At the r²SCAN level, Fe2O(PO4) (I41md) shows a largest altermagnetic splitting of 0.54 eV and a mean altermagnetic splitting of 0.198 eV.